First-principles data

Task: estimate the r2SCAN result for the O-W pair (O_{i}–W_{Hf}) in HfZrO4 (HZO) (space group Pc) (C1-symmetry defect of charge 0 at a 3-fold coordinated oxygen site, polar orthorhombic structure with alternating (001) layers of hafnium and zirconium).
Answer: O–W bond length at the defect 1.822 Å and total spin magnetic moment 0 μ_B